Computed values

Q: What does HSE06 on r2SCAN geometries give for an O atom (bonded to 2 In and 2 Zn; 3.85 Å from the defect) at interstitial H (charge -1; as a hydroxyl; nearest metals Zn at 2.5 Å, Zn at 2.5 Å, In at 2.6 Å, Ga at 2.7 Å and Ga at 2.9 Å) in InGaZnO₄ in a low-density amorphous state at 5.53 g/cm³ (remark: such values missed their lab check; a learned potential made the glass; metals trap two of the electrons, and in HSE06 such forms are almost never as stable as charge +1)?
A: The ¹⁷O quadrupole coupling C_Q (eQV_zz/h) is -2.15 MHz.